## zinc blende ZnS in No. 216, (001) biaxial strain, ε = +1.5%
HSE06@PBE results
calculated bandgap energy: 3.3 eV
measured: unstrained ZnS (zincblende, F-43m): band gap = 3.68 eV (300 K)

## θ-TaN in No. 187, at p = 3 GPa
r²SCAN results
calculated bandgap energy: 0.0 eV
measured: TaN (ε, hexagonal B35) at ambient pressure: band gap = 0 eV (a metal, no gap)

## AlTi2N in No. 194
revPBE results
calculated bandgap energy: 0.0 eV
measured: band gap = 0 eV (MAX phase, a metal, no gap)

## Sc2SN in No. 123
rSCAN results
calculated bandgap energy: 0.0 eV